Calculated properties

Compound	Space group	Case	Functional	Remark	Result
Ba<sub>3</sub>ThSe<sub>5</sub>S<sub>2</sub>	Imm2, no. 44	missing Th atom (VTh), in the growth regime where the defect forms most readily	r2SCAN+rVV10 with HSE06 band edges	further charges may be stable	formation energy with Fermi level in mid gap 3.40 eV
orthorhombic MgSiN<sub>2</sub>	Pna2<sub>1</sub>, no. 33	Si-on-Mg antisite defect (SiMg), in the growth regime where the defect forms most readily	r2SCAN with HSE06 band edges	-	formation energy with Fermi level at valence band top (charge +2) -3.89 eV; formation energy with Fermi level at valence band top (charge +1) 0.16 eV; formation energy with Fermi level at valence band top (charge 0) 3.83 eV; formation energy with Fermi level at valence band top (charge -1) 8.62 eV; formation energy with Fermi level at valence band top (charge -2) 13.62 eV; formation energy with Fermi level at valence band top (charge -3) 19.53 eV
α-BeO	-	vacancy–H complex (v<sub>Be</sub>–H<sub>i</sub>)	HSE06	-	binding energy (positive if they attract) (Fermi level at the valence band's top) 0.90 eV; binding energy (positive if they attract) (Fermi level at mid-gap) 3.81 eV; binding energy (positive if they attract) (Fermi level at the conduction band's bottom) -0.92 eV; binding energy (positive if they attract) (between neutral defects) 7.46 eV
NdBi2O4I	P4/mmm	I vacancy	r2SCAN with HSE06 band edges	4f levels left out	transition level above valence band (+1/0) 2.04 eV; transition level below conduction band (+1/0) 0.00 eV
Ag<sub>2</sub>PdP<sub>2</sub>O<sub>7</sub>(110) surface	C2/c, no. 15	terminated by O (out of 3 O), with O, AgP, O, 2 O (out of 3 O) and P beneath, from the bulk band edges	HSE06	-	electron affinity 5.20 eV
CrNb<sub>2</sub>Se<sub>4</sub>(20-1) surface	C2/m, no. 12	Se-terminated, with Se and Nb beneath	r2SCAN	-	work function 4.73 eV
MoAl<sub>5</sub>(10-10) surface	P321, no. 150	Mo<sub>3</sub>Al<sub>17</sub>-terminated, with Mo<sub>4</sub>Al<sub>16</sub> beneath	r2SCAN	-	work function 4.03 eV
D03 Fe<sub>3</sub>Ga(100) surface	Fm-3m, no. 225	FeGa-terminated, with 2 Fe beneath	r2SCAN	-	work function 3.88 eV
AuInS	P2<sub>1</sub>/c, no. 14	Sn replacing In (SnIn)	r2SCAN with HSE06 band edges	-	transition level above valence band (+1/0) 1.37 eV; transition level below conduction band (+1/0) 0.02 eV
RbGaCr<sub>2</sub>O<sub>8</sub>(100) surface	C2/m, no. 12	O-terminated, with O beneath	r2SCAN	-	filled surface states above valence top 0.50 eV; tensile surface stress averaged over directions 0.4 N/m
beta-Si3N4	P63/m	Pt on Si's site	r2SCAN with HSE06 band edges	-	emission width at 300 K (hole capture at charge -2) 0.64 eV
ScAgAu<sub>3</sub>	I4/m, no. 87	random mixed crystal	r2SCAN	-	formation energy -0.52 eV per atom
CrO(SeO4)	P-1	(100) surface, ending in half a plane of O over Se, O, half a plane of O and O	r2SCAN	-	tensile surface stress averaged over directions 1.4 N/m
BiSc(BO3)2	R-3	N on O's site	r2SCAN with HSE06 band edges	-	zero phonon line (electron capture at charge 0) 3.55 eV; relaxation energy (electron capture at charge 0) 1.18 eV; mean phonon energy (electron capture at charge 0) 74 meV; lower bound on the Huang Rhys factor (electron capture at charge 0) 15.9; classical barrier to nonradiative capture (electron capture at charge 0) 1.19 eV; emission peak if radiative (electron capture at charge 0) 2.37 eV
gamma-Ge3N4	Fd-3m	(111) surface, ending in half a plane of Ge over Ge and 4 N, from the bulk band edges	HSE06	-	electron affinity 3.05 eV
6H hexagonal perovskite Ba<sub>3</sub>Cr<sub>2</sub>MoO<sub>9</sub>(10-12) surface	-	terminated by a half layer of Ba, with BaO<sub>2</sub> beneath, from the bulk band edges	r2SCAN+U	-	ionization potential 3.38 eV
stannite-type Cu2HgSnTe4	-	dilute-limit Pd incorporation	r2SCAN+rVV10	it replaces Hg; with a chemical potential of -0.25 eV for the replaced atom	heat of solution from its element 0.10 eV
Sr4Hf3SnO12	P-1	Al on Sn's site, in the growth that favours it most	r2SCAN with HSE06 band edges	further charges may be stable	formation energy with Fermi level in mid gap -0.27 eV
InGa<sub>3</sub>N<sub>4</sub>	P3m1, no. 156	missing In atom (VIn), at the chemical potentials of the host's decomposition phases	r2SCAN with HSE06 band edges	further charges may be stable	formation energy with Fermi level in mid gap 3.47 eV
Na<sub>2</sub>BaMg(PO<sub>4</sub>)<sub>2</sub>(0001) surface	P-3, no. 147	terminated by a half layer of Ba, with O beneath, from the bulk band edges	HSE06	-	electron affinity -0.77 eV
Sc<sub>7</sub>AsS<sub>5</sub>(001) surface	Cmcm, no. 63	S-terminated, with Sc and S beneath and, on the other side, Sc-terminated, with S beneath	r2SCAN	-	mean surface energy 1.04 J/m²; mean tensile surface stress averaged over directions 0.7 N/m
HgC<sub>10</sub>N<sub>2</sub>H<sub>8</sub>Br<sub>2</sub>	Cmmm, no. 65	-	r2SCAN+rVV10	-	exfoliation energy 19.0 meV/Å²; exfoliation energy 37 meV/atom; layer ionisation energy 5.13 eV
BaPd3Sn2	P6mm	(10-10) surface, ending in half a plane of BaPd over Sn	r2SCAN	-	surface energy 0.68 J/m²
ScO	Pmmn	(101) surface, ending in 2 O over O	r2SCAN	-	surface energy 0.94 J/m²
Ca11Al14O32	C2	interstitial O	r2SCAN with HSE06 band edges	-	zero phonon line (hole capture at charge -1) 2.59 eV; relaxation energy (hole capture at charge -1) 3.10 eV
Mg5Rh2	P63/mmc	(10-11) surface, ending in half a plane of Mg over Mg and 2 Rh	r2SCAN	-	work function 3.51 eV
ErSF(100) surface	P4/nmm, no. 129	ErSF-terminated, with ErSF beneath	r2SCAN	-	outer atoms move out from slab middle (Er) -0.07 Å; outer atoms move out from slab middle (S) 0.08 Å; outer atoms move out from slab middle (F) 0.90 Å
BaCdSbF	P4/nmm	(101) surface, ending in Sb over CdF, from the bulk band edges	r2SCAN+rVV10	-	ionization potential 4.30 eV
theta-Al<sub>2</sub>O<sub>3</sub>	-	F replacing O (FO), 4i, frac. coords. 0.16 0 0.61, growth conditions minimizing the defect's E<sub>form</sub>	r2SCAN with HSE06 band edges	further charges may be stable	formation energy with Fermi level in mid gap -0.27 eV
CdZnSe2	Cm	Li on Cd's site, site 2a at 0 0 0	r2SCAN+rVV10 with HSE06 band edges	-	transition level above valence band (0/-1) 0.06 eV; transition level below conduction band (0/-1) 1.79 eV
YNiSi(001) surface	Pnma, no. 62	Y-terminated, with NiSi beneath	r2SCAN	-	outer atoms move out from slab middle (Y) 0.04 Å
W<sub>3</sub>Al(100) surface	Pm-3n, no. 223	terminated by a half layer of W, with W<sub>2</sub>Al beneath	r2SCAN	-	tensile surface stress averaged over directions 2.6 N/m